First-principles data

- silver bismuth disulfide (AgBiS2) (space group P-3m1): DFT (r2SCAN) ε_elec from r2SCAN 13.38
- TlPaF6 (space group P2/m): hybrid DFT (HSE06) calculated direct band gap 4.48 eV
- Li7AlSi2 (space group P21/m): DFT (PBE) density ρ 1.47 g/cm³, energy above the convex hull of competing phases -3 meV per atom, cohesive energy of the solid 2.63 eV/atom, electronic density of states at the Fermi level N(EF) 0.18 per eV per atom
- EuTe (space group F-43m): r2SCAN+rVV10 net magnetization 3.50 μ_B/atom
- V3AlC (space group Pm-3m): DFT (r2SCAN) mean atomic volume 12.8 Å³/atom
- Rb2Sr(O2)2 (space group I-42d): DFT (r2SCAN) mean atomic volume 19.0 Å³/atom
- AgGa2Te3I (space group Cm): DFT (r2SCAN) mean atomic volume 33.5 Å³/atom
- BaAl2As2O7 (space group Cm): DFT (r2SCAN) mean atomic volume 17.9 Å³/atom
- CaLu2Ag2S5 (space group Cm): DFT (r2SCAN) ΔEf -1.68 eV/atom
- Eu2SiO4 (space group C2221): r2SCAN+U, with Eu²⁺ and U = 5 eV r2SCAN+U energy of the lowest unoccupied 4f state 12.3 eV, energy position of the topmost occupied 4f state from r²SCAN+U 2.4 eV
- MnNi6GeTe (space group Amm2): r2SCAN+rVV10 ΔEf -0.21 eV/atom
- Sr3CrSbO7 (space group I4mm): r2SCAN+U largest site-resolved magnetic moment 2.36 Bohr magnetons, saturation magnetization 0.00 T, energy of the lowest non-ferromagnetic order relative to the ferromagnetic state -59 meV per magnetic atom